Computed values

PBE0-D3(BJ)/SMD//B3LYP-D4 gives the aqueous oxidation of the Ge-Ge bond of GeH2(GeH3)-GeH3 (a cluster model of germanium) by H2O2 with NH3 (3 further explicit waters, etchant at 1 mol/L, its parts already together, one-step oxidation) (remark: this method missed its lab check; ωB97M-V's barriers for Ge and SiGe are far above those from measured etch rates) a Gibbs energy barrier at 25 °C (largest rise from the reactants or any minimum reached first) of 133.4 kJ/mol and a log10 of the Eyring rate per bond in s⁻¹ (25 °C, 1 mol/L of preassociated etchant) of -10.6. r²SCAN-D4/SMD//B3LYP-D4 gives the aqueous cleavage of the Si-Si bond of Si(AsH2)(SiH3)(OH)-SiH3 (a cluster model of silicon with arsenic) by F⁻ (3 further explicit waters, etchant at 1 mol/L, an alternative to the lowest path found, associative path) (remark: this method missed its lab check) a Gibbs energy barrier at 25 °C (largest rise from the reactants or any minimum reached first) of 69.7 kJ/mol. LC-ωPBE-D3(BJ)/SMD//B3LYP-D4 gives Si-O scission by OH⁻(aq) in Si(OH)₃-OSn(OH)₃ (Sn silicate cluster) (3 additional explicit water molecules, 1 M etchant, associative pathway, not the lowest path found) (remark: this method missed its lab check; the metal has fewer neighbors than in many solids, so may react far more easily than its film; the metal may hold too few waters; forms with a further bridge, which can be much lower, were left out) a Gibbs energy barrier at 25 °C (largest rise from the reactants or any minimum reached first) of 100.2 kJ/mol. ωB97M-V/SMD//B3LYP-D4 predicts that the reaction of HF with In(OH)₂(H₂O)–NHIn(OH)₂(H₂O) (model compound for InN) that cleaves the In–N linkage in aqueous solution (1 M etchant, 3 more waters treated explicitly, bond from the metal to the incoming group forms first) (remark: this method missed its lab check; the metal has fewer neighbors than in many solids, so may react far more easily than its film; the metal may hold too few waters; ωB97M-V's barriers on metals are below measured ones; forms with a further bridge, which can be much lower, were left out) has a Gibbs energy barrier at 25 °C (largest rise from the reactants or any minimum reached first) of 77.7 kJ/mol and a log10 of the Eyring rate per bond in s⁻¹ (25 °C, 1 mol/L of etchant) of -0.8. ωB97M-V/SMD//B3LYP-D4 predicts that the aqueous oxidation of the Si-C bond of Si(OH)3-CH3 (a cluster model of a low-k organosilicate) by peracetic acid (3 addl. explicit H2O, 1 M etchant, alt. path (not lowest found), stepwise oxidation) (remark: this method missed its lab check; a structure keeps a stray imaginary mode; probably too high, as this functional overestimates saddles with a long O-O bond) has a Gibbs energy barrier at 25 °C (largest rise from the reactants or any minimum reached first) of 168.5 kJ/mol. DLPNO-CCSD(T)/CBS//B3LYP-D4 plus ωB97M-V/SMD solvation predicts that the rupture of the Si–N linkage of Si(NHSiH₃)₂(NH₂)–NH₂ (a molecular model of silicon nitride) by HF and H₃O⁺ acting together in water (3 further explicit waters, etchant at 1 mol/L, its parts already together, a second alternative to the lowest path found, associative path) (remark: this method missed its lab check; rough, as a constrained structure stands in for a saddle; ωB97M-V's Si-N barriers are far below those from measured etch rates) has a Gibbs energy barrier at 25 °C (largest rise from the reactants or any minimum reached first) of 38.2 kJ/mol. r²SCAN-D4/SMD//B3LYP-D4 gives the aqueous reaction Si(NH₂)₂(OH)-NHSiH₃ + NH₂O⁻ (Si–N scission, SiN_x cluster model) (3 added explicit waters, c(etchant) = 1 mol/L, along the associative path) (remark: this method missed its lab check; ωB97M-V's Si-N barriers are far below those from measured etch rates) a Gibbs energy barrier at 25 °C (largest rise from the reactants or any minimum reached first) of 58.3 kJ/mol and a log10 of the Eyring rate per bond in s⁻¹ (25 °C, 1 mol/L of etchant) of 2.6. LC-ωPBE-D3(BJ)/SMD//B3LYP-D4 predicts that the aqueous cleavage of the Si-Si bond of Si(SiH3)F2-SiH3 (a cluster model of silicon) by water (3 further explicit waters, in pure water, an alternative to the lowest path found, associative path) (remark: this method missed its lab check) has a Gibbs energy barrier at 25 °C (largest rise from the reactants or any minimum reached first) of 96.9 kJ/mol. LC-ωPBE-D3(BJ)/SMD//B3LYP-D4 predicts that the aqueous cleavage of the Si-O bond of Si(CH=CH2)(OH)2-OSiH3 (a cluster model of a low-k film or a silane's monolayer) by H3PO4 (3 additional explicit water molecules, 1 M etchant, associative pathway, not the lowest path found) (remark: this method missed its lab check) has a Gibbs energy barrier at 25 °C (largest rise from the reactants or any minimum reached first) of 85.9 kJ/mol. PBE0-D3(BJ)/SMD//B3LYP-D4 gives the aqueous oxidation of the Si-Si bond of SiH(GeH3)(SiH3)-SiH3 (a cluster model of SiGe) by H2O2 (3 further explicit waters, etchant at 1 mol/L, multistep oxidation) (remark: this method missed its lab check) a Gibbs energy barrier at 25 °C (largest rise from the reactants or any minimum reached first) of 119.9 kJ/mol and a log10 of the Eyring rate per bond in s⁻¹ (25 °C, 1 mol/L of etchant) of -8.2. ωB97M-V/C-PCM//B3LYP-D4 predicts that Si–N bond cleavage by H2O, aided by H₂PO₄⁻(aq), in the Si(OH)₃-NH₂ cluster model of silicon nitride (3 additional explicit water molecules, 1 M etchant, associative pathway, not the lowest path found) (remark: this method missed its lab check; ωB97M-V's Si-N barriers are far below those from measured etch rates) has a Gibbs energy barrier at 25 °C (largest rise from the reactants or any minimum reached first) of 69.8 kJ/mol. PBE0-D3(BJ)/SMD//B3LYP-D4 gives the aqueous etch step in which acetic acid breaks the Ga-P bond of the GaP model cluster Ga(OH)₂(H₂O)-PH₂ (explicit solvation by 3 extra H2O, etchant conc. 1 M, alternate mechanism to the lowest found, via initial addition of the new ligand to the metal) (remark: this method missed its lab check; the metal has fewer neighbors than in many solids, so may react far more easily than its film; the metal may hold too few waters; ωB97M-V's barriers on metals are below measured ones) a Gibbs energy barrier at 25 °C (largest rise from the reactants or any minimum reached first) of 65.6 kJ/mol. ωB97M-V/SMD//B3LYP-D4 gives the rupture of the Si–N linkage of Si(NH₂)₂(OH)–NHSiH₃ (a molecular model of silicon nitride) by HF and H₃O⁺ acting together in water (associative route in 1 M pre-associated etchant with 3 extra explicit solvent waters) (remark: this method missed its lab check; probably overstates the barrier, as another protonated group would leave first; ωB97M-V's Si-N barriers are far below those from measured etch rates) a Gibbs energy barrier at 25 °C (largest rise from the reactants or any minimum reached first) of 33.5 kJ/mol and a log10 of the Eyring rate per bond in s⁻¹ (25 °C, 1 mol/L of preassociated etchant) of 6.9. r²SCAN-D4/SMD//B3LYP-D4 predicts that the aqueous cleavage of the Ge-Ge bond of Ge(OH)3-GeH3 (a cluster model of germanium) by water (3 further explicit waters, in pure water, an alternative to the lowest path found, direct path with no adduct) (remark: this method missed its lab check; ωB97M-V's barriers for Ge and SiGe are far above those from measured etch rates) has a Gibbs energy barrier at 25 °C (largest rise from the reactants or any minimum reached first) of 142.0 kJ/mol. PBE0-D3(BJ)/SMD//B3LYP-D4 gives the attack of two HF molecules in water that cleaves the Ga–O bond of Ga(OH)₂(H₂O)-OGa(OH)₂(H₂O) (a molecular model of Ga₂O₃) (with 3 extra waters treated explicitly, 1 mol L⁻¹ preassembled etchant, metal first coordinates the incoming group) (remark: this method missed its lab check; the metal has fewer neighbors than in many solids, so may react far more easily than its film; the metal may hold too few waters; ωB97M-V's barriers on metals are below measured ones; forms with a further bridge, which can be much lower, were left out) a Gibbs energy barrier at 25 °C (largest rise from the reactants or any minimum reached first) of 42.0 kJ/mol and a log10 of the Eyring rate per bond in s⁻¹ (25 °C, 1 mol/L of preassociated etchant) of 5.4. ωB97M-V/C-PCM//B3LYP-D4 predicts that the Si–N bond-breaking reaction between H₃PO₄ and Si(NH₂)₂(OH)-N(SiH₃)₂ (silicon nitride in the cluster approximation) under aqueous conditions (3 added explicit waters, c(etchant) = 1 mol/L, along the associative path) (remark: this method missed its lab check; probably overstates the barrier, as another protonated group would leave first; ωB97M-V's Si-N barriers are far below those from measured etch rates) has a Gibbs energy barrier at 25 °C (largest rise from the reactants or any minimum reached first, even off the path) of 50.0 kJ/mol and a log10 of the Eyring rate per bond in s⁻¹ (25 °C, 1 mol/L of etchant) of 4.0. ωB97M-V/C-PCM//B3LYP-D4 predicts that the aqueous oxidation of the Si-Si bond of SiH2(OH)-SiH2BH3⁻ (a cluster model of boron-doped silicon) by peracetic acid (3 extra explicit H2O, [etchant] = 1 M, one-step oxidation, not the lowest path found) (remark: this method missed its lab check) has a Gibbs energy barrier at 25 °C (largest rise from the reactants or any minimum reached first) of 103.7 kJ/mol. PBE0-D3(BJ)/SMD//B3LYP-D4 predicts that F⁻-induced Ge–O bond scission of GeH₃-OH in water (3 added explicit waters, c(etchant) = 1 mol/L, along the associative path) (remark: this method missed its lab check; rough, as its top isn't a saddle) has a Gibbs energy barrier at 25 °C (largest rise from the reactants or any minimum reached first) of 82.4 kJ/mol and a log10 of the Eyring rate per bond in s⁻¹ (25 °C, 1 mol/L of etchant) of -1.6. PBE0-D3(BJ)/SMD//B3LYP-D4 gives the Si-Si cleavage reaction between F⁻(aq) and the SiHF₂-SiH₃ cluster model of silicon (3 added explicit waters, c(etchant) = 1 mol/L, along the associative path) (remark: this method missed its lab check) a Gibbs energy barrier at 25 °C (largest rise from the reactants or any minimum reached first) of 68.5 kJ/mol and a log10 of the Eyring rate per bond in s⁻¹ (25 °C, 1 mol/L of etchant) of 0.8. ωB97M-V/C-PCM//B3LYP-D4 predicts that the breaking of the silicon–germanium bond of Si(OSiH₃)(GeH₃)₂-GeH₃, a cluster mimicking SiGe covered by its native oxide, by the HF₂⁻ ion in water (3 added explicit waters, c(etchant) = 1 mol/L, along the associative path) (remark: this method missed its lab check; rough, as its top isn't a saddle; ωB97M-V's barriers for Ge and SiGe are far above those from measured etch rates) has a Gibbs energy barrier at 25 °C (largest rise from the reactants or any minimum reached first) of 63.2 kJ/mol and a log10 of the Eyring rate per bond in s⁻¹ (25 °C, 1 mol/L of etchant) of 1.7. PBE0-D3(BJ)/SMD//B3LYP-D4 gives the aqueous cleavage of the Si-Ge bond of Si(OSiH3)3-GeH3 (a cluster model of SiGe under its native oxide) by F⁻ (3 added explicit waters, c(etchant) = 1 mol/L, along the associative path) (remark: this method missed its lab check; rough, as its top isn't a saddle; ωB97M-V's barriers for Ge and SiGe are far above those from measured etch rates) a Gibbs energy barrier at 25 °C (largest rise from the reactants or any minimum reached first) of 53.3 kJ/mol and a log10 of the Eyring rate per bond in s⁻¹ (25 °C, 1 mol/L of etchant) of 3.5. LC-ωPBE-D3(BJ)/SMD//B3LYP-D4 predicts that rupture of the Si–O bond of SiF₃-OSiH₃ (a molecular model of SiO₂) by F⁻-assisted water attack in aqueous medium (3 added explicit waters, c(etchant) = 1 mol/L, along the associative path) (remark: this method missed its lab check) has a Gibbs energy barrier at 25 °C (largest rise from the reactants or any minimum reached first) of 57.6 kJ/mol and a log10 of the Eyring rate per bond in s⁻¹ (25 °C, 1 mol/L of etchant) of 2.7. LC-ωPBE-D3(BJ)/SMD//B3LYP-D4 predicts that the aqueous cleavage of the Si-O bond of Si(OSiH3)2(OH)-OSiH3 (a cluster model of SiO2) by water (helped by H2SO4) (3 further explicit waters, etchant at 1 mol/L, its parts already together, an alternative to the lowest path found, associative path) (remark: this method missed its lab check) has a Gibbs energy barrier at 25 °C (largest rise from the reactants or any minimum reached first) of 77.7 kJ/mol. LC-ωPBE-D3(BJ)/SMD//B3LYP-D4 predicts that the reaction of NH₃ with MoO₂(OH)–OMoO₂OH (model compound for MoO₃) that cleaves the Mo–O linkage in aqueous solution (1 M etchant, 3 more waters treated explicitly, bond from the metal to the incoming group forms first) (remark: this method missed its lab check; the metal has fewer neighbors than in many solids, so may react far more easily than its film; the metal may hold too few waters; ωB97M-V's barriers on metals are below measured ones; forms with a further bridge, which can be much lower, were left out) has a Gibbs energy barrier at 25 °C (largest rise from the reactants or any minimum reached first) of 71.8 kJ/mol and a log10 of the Eyring rate per bond in s⁻¹ (25 °C, 1 mol/L of etchant) of 0.2.